Calculated properties

1. LaScSi₄ (space group Pbam): DFT (r2SCAN) ρλ along the worst axis 36.9 ×10⁻¹⁶ Ω m²
2. Y₃Ag₈ (space group C2/m): DFT (r2SCAN) ρλ along the worst axis 27.0 ×10⁻¹⁶ Ω m²
3. Mg₅Au₄Al₄ (space group I4/m): DFT (r2SCAN) ρλ along the worst axis 15.7 ×10⁻¹⁶ Ω m²
4. LaPdZn₁₁ (space group C2/m): DFT (r2SCAN) ρλ along the worst axis 17.6 ×10⁻¹⁶ Ω m²
5. Ca₂Pd₂Au₁₅ (space group R3̄m): DFT (r2SCAN) ρλ along the worst axis 18.2 ×10⁻¹⁶ Ω m²
6. Rh₃PtGa₂ (space group Pmc2₁): DFT (r2SCAN) ρλ along the worst axis 22.1 ×10⁻¹⁶ Ω m²
7. La₅Ag₂Sn (space group I4/mcm): DFT (r2SCAN) ρλ along the worst axis 32.6 ×10⁻¹⁶ Ω m², spin polarisation of the current 10 %
8. ScAg₈Al₄ (space group I4/mmm): DFT (r2SCAN) ρλ along the worst axis 16.3 ×10⁻¹⁶ Ω m²
9. Cu2CoBr5 (space group Cm): r²SCAN+U+rVV10 ρλ along the worst axis 341 ×10⁻¹⁶ Ω m², spin polarisation of the current 100 %
10. Y₅AlGe₅ (space group Cmcm): DFT (r2SCAN) ρλ along the worst axis 32.4 ×10⁻¹⁶ Ω m²
11. LaNiAl9 (space group P63/mmc): DFT (r2SCAN) ρλ along the worst axis 24.1 ×10⁻¹⁶ Ω m²
12. LaPd₂Sb (space group R3̄m): DFT (r2SCAN) ρλ along the worst axis 29.8 ×10⁻¹⁶ Ω m²
13. Sc₂Pd₃Si₄ (space group Cmce): DFT (r2SCAN) ρλ along the worst axis 23.4 ×10⁻¹⁶ Ω m²
14. Y2C2Se (space group C2/c): DFT (r2SCAN) ρλ along the worst axis 120 ×10⁻¹⁶ Ω m²
15. Cr₂NiRh (space group Pmmn): DFT (r2SCAN) ρλ along the worst axis 15.1 ×10⁻¹⁶ Ω m²
16. In2Ga3Sn2 (space group P-1): DFT (r2SCAN) ρλ along the worst axis 21.3 ×10⁻¹⁶ Ω m²
17. Mg6AgSn (space group P4/mmm): DFT (r2SCAN) ρλ along the worst axis 12.1 ×10⁻¹⁶ Ω m²
18. Y₃Au₄Ga₄ (space group Immm): DFT (r2SCAN) ρλ along the worst axis 56.4 ×10⁻¹⁶ Ω m²
19. Rh₃BiTe (space group Pmc2₁): DFT (r2SCAN) ρλ along the worst axis 49.3 ×10⁻¹⁶ Ω m²
20. Y₆RuS₄ (space group Cmcm): DFT (r2SCAN) ρλ along the worst axis 51.2 ×10⁻¹⁶ Ω m²
21. Sc₃MnC₃ (space group Cmcm): DFT (r2SCAN) ρλ along the worst axis 36.0 ×10⁻¹⁶ Ω m²
22. Sc₄Rh₅Cu (space group P4/mmm): DFT (r2SCAN) ρλ along the worst axis 18.1 ×10⁻¹⁶ Ω m²
23. LaNiPdGe₂ (space group I4̄m2): DFT (r2SCAN) ρλ along the worst axis 13.9 ×10⁻¹⁶ Ω m²
24. Mg₂Ag₂Sn (space group P4/mbm): DFT (r2SCAN) ρλ along the worst axis 13.7 ×10⁻¹⁶ Ω m²
25. Y4MgRu3 (space group P4/mmm): DFT (r2SCAN) ρλ along the worst axis 18.4 ×10⁻¹⁶ Ω m²
26. ScRhPtAu (space group Pmmm): DFT (r2SCAN) ρλ along the worst axis 13.1 ×10⁻¹⁶ Ω m²
27. Ca₃Au₈Al₃ (space group C2/m): DFT (r2SCAN) ρλ along the worst axis 25.3 ×10⁻¹⁶ Ω m²
28. Mg₈Bi (space group I4/mmm): DFT (r2SCAN) ρλ along the worst axis 15.2 ×10⁻¹⁶ Ω m²
29. Hf4Al2CN (space group P-3m1): DFT (r2SCAN) ρλ along the worst axis 17.3 ×10⁻¹⁶ Ω m²
30. Mn₂O₃F (space group C2): r²SCAN+U ρλ along the worst axis 265 ×10⁻¹⁶ Ω m², spin polarisation of the current 100 %
31. Ca₃Ni₂Ga₄ (space group C2/m): DFT (r2SCAN) ρλ along the worst axis 39.0 ×10⁻¹⁶ Ω m²
32. SrPd2In2 (space group P4/nmm): DFT (r2SCAN) ρλ along the worst axis 30.3 ×10⁻¹⁶ Ω m²